In2Al2S5O in C2, (100)-oriented surface, 13.6 Å film; PBEsol; E_vac − E_VBM 5.68 eV
CsRbSnF6 in P3m1, (11-20)-oriented surface, 12.4 Å film; revPBE; E_vac − E_VBM 7.71 eV
scheelite-type YAsO4 in I41/a, (001) surface, 11.1 Å film; WC; E_vac − E_VBM 7.35 eV
ordered Cd0.5Hg0.5Se0.5Te0.5 in R3m, (11-20)-oriented surface, 4.5 Å film; AM05; E_vac − E_VBM 5.28 eV
orthorhombic Cd2SnO4, (010)-oriented surface, 5.1 Å film; PBE+D3; E_vac − E_VBM 5.62 eV
Ga4AlP5 in Imm2, (100) surface, 5.8 Å film; PBE; E_vac − E_VBM 5.48 eV
ordered Sc0.5Al0.5N in C2/m, (010)-oriented surface, 6.0 Å film; PBEsol; E_vac − E_VBM 3.89 eV
Ga2O3 in R-3, (11-20) surface, 5.1 Å film; HSE06@PBE; E_vac − E_VBM 8.52 eV
wurtzite AlN, (10-10)-oriented surface, 13.5 Å film; PBE; E_vac − E_VBM 5.66 eV; vs measured: AlN (P63mc): ionisation energy = 9.5 eV (air-exposed epitaxial film, unchanged after sputter and anneal, synchrotron ARUPS)
NaCuO2 in C2/m, (100)-oriented surface, 5.7 Å film; PBE; E_vac − E_VBM 5.60 eV
Ga2AlAs2Sb in P3m1, (11-20) surface, 8.4 Å film; HSE06; E_vac − E_VBM 5.34 eV
rutile HfO2 in P42/mnm, (100)-oriented surface, 7.3 Å film; PBE; E_vac − E_VBM 7.55 eV
AsSbSTe2, neutral S-site vacancy in a sheet, under +1.5% of biaxial strain in its plane, 35-atom cell; PBE+D3(BJ) (remark: doubtful); E_vac − E_VBM 5.30 eV
ordered Sn0.25Ge0.75Se0.5Te0.5 in Cm, (010)-oriented surface, 10.3 Å film; LDA; E_vac − E_VBM 4.82 eV
ordered Sn0.25Si0.75 in R3m, (11-20)-oriented surface, 6.0 Å film, hydrogen-capped; PBEsol; E_vac − E_VBM 4.79 eV
BiSb3Se2Te4, neutral Se-site vacancy (next to 2 Bi and 4 Sb) in a sheet, 20-atom cell; HSE06@PBE; E_vac − E_VBM 4.54 eV
ScAsSe2Te in R3m, nanosheet, 3 layers; PBE+D3(BJ) (remark: doubtful); E_vac − E_VBM 6.22 eV
YNbO4 in P2/c, (001)-oriented surface, 10.5 Å film; r2SCAN; E_vac − E_VBM 7.49 eV
BiSb3Se2S4, nanosheet; HSE06@PBE; E_vac − E_VBM 6.14 eV
rock-salt YbTe, (001)-oriented surface, 12.5 Å film; r2SCAN (remark: 4f levels left out); E_vac − E_VBM 4.91 eV
CaHgF4 in Cmmm, (010)-oriented surface, 11.1 Å film; PBEsol; E_vac − E_VBM 7.08 eV
Sb4S3Te3, neutral Te vacancy (6-fold site) in a sheet, 20-atom cell; PBE+D3(BJ); E_vac − E_VBM 5.55 eV
CdCl2 in R-3m, nanosheet, 3 layers; LAK; E_vac − E_VBM 8.49 eV
ordered Mg0.5Cd0.5S in R3m, (11-20)-oriented surface, 6.1 Å film; PBEsol; E_vac − E_VBM 6.07 eV